First-principles data

orthorhombic Ti<sub>2</sub>CSi in Pmc2<sub>1</sub> by DFT-PBEsol → bulk modulus B<sub>0</sub> 203 GPa
B2 LuAu (110) in Pm-3m, 5.0 Å film by AM05 (remark: doubtful: it includes the strain energy of another functional's geometry) → surface energy γ 1.3 J/m²
orthorhombic Si<sub>3</sub>GeSn<sub>2</sub> (100) in Imm2, 8.2 Å film, hydrogen-capped by PET-OMAD-S (machine-learned potential) → surface formation energy with respect to the bulk and H<sub>2</sub> molecules 0.242 J/m²
monoclinic Bi<sub>3</sub>SbTe<sub>6</sub> in Pm by PBE+D3(BJ) → average layer spacing d<sub>avg</sub> 10.17 Å
trigonal ordered InP<sub>0.5</sub>As<sub>0.5</sub> (11-20) in P3m1, 8.4 Å film by revPBE (remark: doubtful: it includes the strain energy of another functional's geometry) → surface energy γ 0.4 J/m²
orthorhombic In<sub>3</sub>P<sub>2</sub>As in Imm2 by revTPSS (remark: doubtful: it includes the strain energy of another functional's geometry) → enthalpy of formation -0.2 eV/atom
monoclinic TiSn<sub>4</sub>S<sub>10</sub> in C2/m by PET-MAD-S 1.6+D3(BJ) (machine-learned potential) → atomic volume 22 Å3/atom
NbWTe4 in P-6m2, neutral antisite tellurium on the niobium sublattice (Te_Nb), 24-site supercell, all Δμ = 0 relative to the elemental phases by rev-vdW-DF2 → E<sub>form</sub> 2.9 eV